Simulation summary

[r²SCAN+rVV10] Cs2BaCl4 (space group I-42d, No. 122): formation energy from the elements = -2.6 eV per atom